DFT results

DFT (LDA) predicts that ScAgTe₂ in P-3m1 has an energy of formation of -0.79 eV per atom.